With r²SCAN, we obtain for Li4Ru6Ga2Al5 (space group No. 139) a bulk modulus of 64 GPa. With r²SCAN, we obtain for TiSiSb (space group P4/nmm) a bulk modulus of 117 GPa. Calculations on RbYHf2O6 (space group No. 11) with r2SCAN+rVV10 yield a bulk modulus of 182 GPa. With r²SCAN, we obtain for La3O3(O2)2 (space group No. 8) a bulk modulus of 88 GPa. With r2SCAN+rVV10, we obtain for Cs2NH2 (space group No. 5) a bulk modulus of 4 GPa. Calculations on RbZr6O12 (space group No. 148) with r²SCAN yield a bulk modulus of 117 GPa. With r²SCAN, we obtain for Hf5Si4 (space group P41212) a bulk modulus of 153 GPa. Calculations on AsSeBr (space group No. 14) with r2SCAN+rVV10 yield a bulk modulus of 12 GPa. With r²SCAN, we obtain for Sc2InSe (space group No. 194) a bulk modulus of 74 GPa. With r2SCAN+rVV10, we obtain for K9Ga25As20 (space group No. 215) a bulk modulus of 56 GPa. With r2SCAN+rVV10, we obtain for AgAuSc2O4 (space group Pbcm) a bulk modulus of 146 GPa. With r2SCAN+rVV10, we obtain for Mg2Al2Se5 (space group No. 5) a bulk modulus of 42 GPa. Calculations on BiVMoO7 (space group No. 4) with r2SCAN+rVV10 yield a bulk modulus of 56 GPa. Calculations on RbBaPdTaO6 (space group No. 216) with r2SCAN+rVV10 yield a bulk modulus of 178 GPa. With r2SCAN+U, we obtain for Na4Ni5Nb2O12 (space group P2) a bulk modulus of 122 GPa. Calculations on barium hydroxide iodide (space group No. 62) with r2SCAN+rVV10 yield a bulk modulus of 25 GPa.